Computed values

1. homogeneous gas-phase protolytic reaction between SiH2ClF and HF producing SiH2F2 and HCl: ωB97X-D3(BJ) length of the reacting Si–Cl bond in the first reactant 2.04 angstrom, MBO of the reacting Si–Cl bond in reactant 1 1.18, Si partial charge in the first reactant (Hirshfeld scheme) 0.44 e, length of the hydrogen–fluorine bond that reacts in the second reactant 0.93 angstrom, BO_Mayer(H–F) of the reacting bond in reactant 2 0.97
2. Co(tmeda)Cl2 + SiH2Cl2 → CoH(tmeda)Cl + SiHCl3 ligand-transfer reaction in the gas phase, tmeda: tetramethylethylenediamine: ωB97X-D3(BJ) newly formed Si–Cl bond distance in product 2 2.03 angstrom, Mayer bond order (MBO) of the newly formed Si–Cl bond in the second product 1.22, Hirshfeld (stockholder) charge on the second product's Si atom 0.35 e
3. SiHCl3 + SnCl4 → SiCl4 + SnHCl3 (gas-phase ligand exchange): ωB97X-D3(BJ) length of the newly formed Si–Cl bond in the first product 2.02 angstrom, Mayer bond order of the new Si-Cl bond in the first product 1.25, charge on Si in the first product from Hirshfeld population analysis 0.34 e, newly formed Sn–H bond distance in product 2 1.69 angstrom, Mayer bond order (MBO) of the newly formed Sn–H bond in the second product 0.91, Hirshfeld (stockholder) charge on the second product's Sn atom 0.55 e
4. gas-phase oxidative addition MoHCp(CO)2 + SiH2Cl2 → MoH(SiH2Cl)CpCl(CO)2: ωB97X-D3(BJ) Si–Cl distance in the product (broken bond) 2.66 angstrom, BO_Mayer(Si–Cl) of the broken bond in the product 0.25, distance between the newly bonded Mo and Si atoms in the product 2.50 angstrom, Mayer bond order (MBO) of the newly formed Mo–Si bond in the product 0.69, distance between the newly bonded Mo and Cl atoms in the product 2.47 angstrom, Mayer bond order (MBO) of the newly formed Mo–Cl bond in the product 0.80
5. transition state of the gas-phase ligand exchange TiCpCl3 + SiH3N(CH3)2 → Ti(N(CH3)2)CpCl2 + SiH3Cl, S = 0 pathway: ωB97X-D3(BJ) forming Si–Cl bond length 2.11 angstrom, Mayer's bond order for the nascent silicon-chlorine bond 0.93
6. the gas-phase protolysis SiHCl2N(CH3)2 + HCl → SiCl3N(CH3)2 + H2: ωB97X-D3(BJ) length of the newly formed Si–Cl bond in the first product 2.04 angstrom, Mayer bond order of the new Si-Cl bond in the first product 1.20, charge on Si in the first product from Hirshfeld population analysis 0.38 e, length of the new H-H bond in the second product 0.76 angstrom, H–H Mayer bond order (newly formed bond, second product) 1.00